DD-PBE0 on HSE06 geometries run on monoclinic hafnium oxide, S_O-Ca_Hf complex, charge +1, spin 1/2, on the O site with 3 Hf at a mean 2.08 Å, about C1 symmetry, nucleus: O with 1 S at 2.09 Å and 3 Hf at 2.15 to 2.20 Å, 2.09 Å from the atom with the most spin (remark: this charge is never the stable one) finished: isotropic ¹⁷O hyperfine coupling a = -54.7 MHz, axial ¹⁷O hyperfine coupling b (A∥ = a + 2b) = -39.2 MHz, quadrupole coupling eQVzz/h of ¹⁷O = -4.41 MHz, net spin on the atom (in its Voronoi cell) = 0.235 electrons
PBEsol on HSE06 geometries run on wurtzite zinc oxide (P63mc, No. 186), Mg_Zn-Li_Zn complex, charge 0, spin 1/2, about Cs symmetry, nucleus: O with 1 Li at 1.89 Å, 1 Mg at 1.93 Å and 2 Zn at 1.94 Å, 3.36 Å from the atom with the most spin (remark: another electronic state than HSE06's) finished: isotropic ¹⁷O hyperfine coupling a = -0.47 MHz, axial ¹⁷O hyperfine coupling b (A∥ = a + 2b) = -2.39 MHz, quadrupole coupling eQVzz/h of ¹⁷O = 3.04 MHz, net spin on the atom (in its Voronoi cell) = 0.014 electrons
HSE run on C (Fd-3m), O on C's site next to Sn on C's site, charge -1, spin 1/2, about C1 symmetry, nucleus: O with 1 C at 1.30 Å and 1 Sn at 1.84 Å, part of the defect, 1.87 Å from the atom with the most spin finished: isotropic ¹⁷O hyperfine coupling a = -204 MHz, axial ¹⁷O hyperfine coupling b (A∥ = a + 2b) = -10.9 MHz, quadrupole coupling eQVzz/h of ¹⁷O = -9.40 MHz, field-gradient asymmetry η = 0.64, net spin on the atom (in its Voronoi cell) = 0.088 electrons, net s spin on the atom (in its PAW sphere) = 0.022 electrons
HSE run on rutile tin dioxide (P42/mnm, No. 136), N_O-Al_Sn complex, charge -1, spin 1/2, about C2v symmetry, nucleus: O with 3 Sn at 2.06 to 2.08 Å, 2.99 Å from the atom with the most spin, mean of 4 alike finished: isotropic ¹⁷O hyperfine coupling a = -2.25 MHz, axial ¹⁷O hyperfine coupling b (A∥ = a + 2b) = -1.95 MHz, quadrupole coupling eQVzz/h of ¹⁷O = 6.52 MHz, field-gradient asymmetry η = 0.05, net spin on the atom (in its Voronoi cell) = 0.010 electrons, net p spin on the atom (in its PAW sphere) = 0.007 electrons
HSE run on HfSiO4 (I41/amd), F on O's site next to N on O's site, charge +1, spin 1/2, about Cs symmetry, nucleus: O with 1 Si at 1.63 Å and 2 Hf at 2.11 to 2.29 Å, 2.76 Å from the atom with the most spin, mean of 2 alike finished: isotropic ¹⁷O hyperfine coupling a = -10.3 MHz, axial ¹⁷O hyperfine coupling b (A∥ = a + 2b) = -4.48 MHz, net spin on the atom (in its Voronoi cell) = 0.025 electrons, net s spin on the atom (in its PAW sphere) = 0.001 electrons, net p spin on the atom (in its PAW sphere) = 0.021 electrons
r²SCAN on HSE06 geometries run on m-zirconia, O_i-Si_Zr complex, charge -1, spin 1/2, about C1 symmetry, nucleus: O with 1 O at 1.99 Å and 3 Zr at 2.16 to 2.17 Å, 1.99 Å from the atom with the most spin (remark: this charge is never the stable one; in a test radical the isotropic part was over 25% off the all-electron value) finished: isotropic ¹⁷O hyperfine coupling a = -84.2 MHz, axial ¹⁷O hyperfine coupling b (A∥ = a + 2b) = -73.3 MHz
HSE run on IGZO (InGaZnO4) (P2/m, No. 10), Zn_Ga-Li_Zn complex, Ga and Zn ordered in rows, charge -1, spin 1/2, about C1 symmetry, nucleus: O with 1 Li at 1.95 Å and 3 In at 2.12 to 2.14 Å, 2.81 Å from the atom with the most spin finished: isotropic ¹⁷O hyperfine coupling a = -7.70 MHz, axial ¹⁷O hyperfine coupling b (A∥ = a + 2b) = -5.37 MHz, quadrupole coupling eQVzz/h of ¹⁷O = 2.83 MHz, field-gradient asymmetry η = 0.16, net spin on the atom (in its Voronoi cell) = 0.029 electrons, net s spin on the atom (in its PAW sphere) = 0.001 electrons
r²SCAN on HSE06 geometries run on magnesium oxide (MgO) (Fm-3m, No. 225), V_Mg-N_O complex, charge -1, spin 1, about C2v symmetry, nucleus: O with 6 Mg at 2.09 to 2.11 Å, 3.01 Å from the atom with the most spin, mean of 2 alike (remark: in a test radical the isotropic part was over 25% off the all-electron value) finished: isotropic ¹⁷O hyperfine coupling a = 1.74 MHz, axial ¹⁷O hyperfine coupling b (A∥ = a + 2b) = -0.10 MHz